Computed values

At the r2SCAN ΔSCF on r2SCAN+rVV10 geometries level, a Mo atom (in Cl2MoO2; bonded to 2 O and 2 Cl, and to Si of the surface) of reacted MoO2Cl2 (inserted into a surface Si-Si bond) on (2×1)-reconstructed Si(100) surface with one Si–OH and one Si–H per dimer, all Si–OH on the same side of the row (adsorbate coverage of 0.85 per nm²) (remark: its lab check passed, but had no case like this; its calibration, in a metal, may not carry over; other products may be lower; less sure, as electrons probably drifted into a level that the hole pulls down; functionals disagree widely; less sure for a transition metal in a compound) shows a BE(Mo 3d5/2) relative to E_vac of the surface prior to adsorption (single-line experimental calibration) of 235.00 eV. According to r2SCAN+rVV10, planar-constrained hexagonal h-AlN with 33.3% of the cations replaced by Y (cell and ions relaxed to zero stress, single Al₃₂Y₁₆N₄₈ SQS cell) has an average AIM (Bader) charge of Al of 2.49 e, an average AIM (Bader) charge of Y of 1.96 e and an average AIM (Bader) charge of N of -2.31 e.